Calculated properties

Within PBEsol, of the electrons alone, at long wavelengths, scheelite-type LuO4V (space group I41/a, tetragonal) is found to have an optical index n of 2.311 and a birefringence of 0.125.
HNaO (space group R3m, rhombohedral) was studied in r2SCAN, of the electrons alone, at long wavelengths, where its optical index n equals 1.480 and its birefringence equals 0.032. Experimentally, HNaO (orthorhombic, Cmcm) has a refractive index of 1.472 (at 589 nm, greatest principal value).
Within r2SCAN, of the electrons alone, at long wavelengths, BeB2C2 (space group Pmc21) is found to have an optical index n of 2.750 and a birefringence of 0.688.
Within r2SCAN, of the electrons alone, at long wavelengths, Li2O6TeZr (space group R3, rhombohedral) is found to have an optical index n of 1.993 and a birefringence of 0.042.
Cl4SrTl2 (space group I4/mmm, tetragonal) was studied in r2SCAN, of the electrons alone, where its optical index n equals 1.927 and its birefringence equals 0.084.
cubic F6MgZr was studied in r2SCAN, of the electrons alone, at long wavelengths, where its optical index n equals 1.399 and its birefringence equals 0.000.
Within r2SCAN, of the electrons alone, at long wavelengths, TlAg(CN)2 (space group P4/mmm) is found to have an optical index n of 1.885 and a birefringence of 0.240.
Be3Po4Zn (space group R3m, rhombohedral) was studied in r2SCAN, of the electrons alone, where its optical index n equals 3.001 and its birefringence equals 0.005.
Cs2Ga18Se19 (space group P-6, hexagonal) was studied in r2SCAN, of the electrons alone, at long wavelengths, where its optical index n equals 2.238 and its birefringence equals 0.620.
BrLaO (space group P4/nmm, tetragonal) was studied in r2SCAN, of the electrons alone, at long wavelengths, where its optical index n equals 2.073 and its birefringence equals 0.076. Measurements on BrLaO (tetragonal, P4/nmm) find a refractive index of 2 (Tb- or Tm-doped phosphor).
BBeN2Na (space group Ima2, orthorhombic) was studied in r2SCAN, of the electrons alone, at long wavelengths, where its optical index n equals 1.933 and its birefringence equals 0.355.
Within r2SCAN, of the electrons alone, at long wavelengths, MgNa2S4Si (space group I-4, tetragonal) is found to have an optical index n of 1.909 and a birefringence of 0.002.
Within PBEsol, of the electrons alone, at long wavelengths, O5Sb2Si (space group P21/c, monoclinic) is found to have an optical index n of 2.019 and a birefringence of 0.288.
Within r2SCAN, of the electrons alone, at long wavelengths, KPaO3 (space group Pm-3m) is found to have an optical index n of 2.027 and a birefringence of 0.000.
scheelite-type NaO4Tc (space group I41/a, tetragonal) was studied in r2SCAN, of the electrons alone, at long wavelengths, where its optical index n equals 1.747 and its birefringence equals 0.069.
Within r2SCAN, of the electrons alone, Br2I2RbTl (space group I4mm, tetragonal) is found to have an optical index n of 2.060.